DFT results

Within PBEsol on HSE06 geometries, a pair made of substitutional Zr on the Hf site and substitutional Zr on the Hf site (ZrHf–ZrHf) in monoclinic HfO$_{2}$ (charge -1, spin 1/2, about C1 symmetry, nucleus: O with 2 Hf at 2.11 to 2.25 Å and 2 Zr at 2.15 to 2.21 Å, 2.21 Å from the atom with the most spin) is found to have an isotropic ¹⁷O hyperfine constant A$_{iso}$ of 1.96 MHz, an axial component of the ¹⁷O hyperfine tensor, (A∥ − A$_{iso}$)/2 of -5.36 MHz, an e²qQ/h for ¹⁷O of 0.33 MHz and a spin density integrated over the atom's Voronoi cell of 0.068 electrons.